According to DD-PBE0 on HSE06 geometries, Al incorporated on the Hf sublattice in o-hafnium dioxide in #29 (charge +1, spin 1, about C1 symmetry, nucleus: O with 1 Al at 1.94 Å and 3 Hf at 2.14 to 2.39 Å, 2.68 Å from the atom with the most spin) (remark: a lower, rearranged state exists; the electron may be partly the host's own) has a Fermi contact hyperfine coupling a_iso of ¹⁷O of -2.12 MHz, a ¹⁷O dipolar hyperfine coupling T (A∥ = a_iso + 2T) of -3.60 MHz and a spin-up minus spin-down electron count in the atom's Voronoi cell of 0.041 electrons. At the PBEsol on HSE06 geometries level, Hf on In's site next to interstitial O in InGaZnO4 in P2/m (Ga and Zn ordered in rows, charge +2, spin 1/2, on the In site with 6 O at a mean 2.19 Å, about Cs symmetry, nucleus: O with 1 Zn at 2.00 Å and 3 In at 2.14 to 2.18 Å, 3.95 Å from the atom with the most spin, mean of 2 alike) shows a Fermi contact hyperfine coupling a_iso of ¹⁷O of -1.68 MHz, a ¹⁷O dipolar hyperfine coupling T (A∥ = a_iso + 2T) of -5.10 MHz, an oxygen-17 quadrupole coupling constant (QCC) of 0.91 MHz and a spin-up minus spin-down electron count in the atom's Voronoi cell of 0.031 electrons. According to r2SCAN on HSE06 geometries, a pair made of a Cu interstitial defect and N incorporated on the O sublattice in quartz (silicon dioxide) in #154 (charge +1, spin 1/2, about C1 symmetry, nucleus: O with 2 Si at 1.67 to 1.68 Å and 1 Cu at 1.93 Å, 1.93 Å from the atom with the most spin) (remark: in a test radical the isotropic part was over 25% off the all-electron value) has a Fermi contact hyperfine coupling a_iso of ¹⁷O of -11.3 MHz and a ¹⁷O dipolar hyperfine coupling T (A∥ = a_iso + 2T) of -3.97 MHz. According to PBEsol on HSE06 geometries, a missing Al atom in theta-aluminium oxide (charge 0, spin 3/2, on the Al site with 4 O at a mean 1.77 Å, about C2 symmetry, nucleus: O with 3 Al at 1.80 to 1.93 Å, 3.06 Å from the atom with the most spin, mean of 2 alike) (remark: the ground state is unsure) has a Fermi contact hyperfine coupling a_iso of ¹⁷O of -9.54 MHz, a ¹⁷O dipolar hyperfine coupling T (A∥ = a_iso + 2T) of -22.6 MHz, an oxygen-17 quadrupole coupling constant (QCC) of -5.16 MHz and a spin-up minus spin-down electron count in the atom's Voronoi cell of 0.427 electrons. According to HSE06, La incorporated on the Zr sublattice in hafnium zirconate in #7 (polar orthorhombic phase, Hf and Zr in alternate (001) planes, charge +2, spin 3/2, about C1 symmetry, nucleus: O with 2 Hf at 2.09 to 2.32 Å, 1 Zr at 2.26 Å and 1 O at 2.29 Å, 2.81 Å from the atom with the most spin) (remark: a lower, rearranged state exists; the ground state is unsure; the defect's images may have set the spin's place) has a Fermi contact hyperfine coupling a_iso of ¹⁷O of -16.7 MHz, a ¹⁷O dipolar hyperfine coupling T (A∥ = a_iso + 2T) of -30.2 MHz, an oxygen-17 quadrupole coupling constant (QCC) of -9.52 MHz, an EFG asymmetry parameter η of 0.18, a spin-up minus spin-down electron count in the atom's Voronoi cell of 0.573 electrons and an atomic s spin population ρ_s (PAW sphere) of 0.010 electrons. According to r2SCAN on HSE06 geometries, C on O's site next to interstitial H in beta-Ga2O3 in C2/m (charge 0, spin 1/2, on the O site with 3 Ga at a mean 1.91 Å, about Cs symmetry, nucleus: O with 4 Ga at 1.87 to 2.09 Å, 2.87 Å from the atom with the most spin, mean of 2 alike) (remark: this charge is never the stable one; in a test radical the isotropic part was over 25% off the all-electron value) has a Fermi contact hyperfine coupling a_iso of ¹⁷O of -9.22 MHz and a ¹⁷O dipolar hyperfine coupling T (A∥ = a_iso + 2T) of -5.25 MHz. At the PBEsol on HSE06 geometries level, Fe incorporated on the Ti sublattice in rutile titania in #136 (charge 0, spin 2, about D2h symmetry, nucleus: O with 3 Ti at 1.95 to 1.96 Å, 4.54 Å from the atom with the most spin, mean of 2 alike) shows a Fermi contact hyperfine coupling a_iso of ¹⁷O of -0.50 MHz, a ¹⁷O dipolar hyperfine coupling T (A∥ = a_iso + 2T) of -0.26 MHz, an oxygen-17 quadrupole coupling constant (QCC) of 0.89 MHz and a spin-up minus spin-down electron count in the atom's Voronoi cell of 0.006 electrons.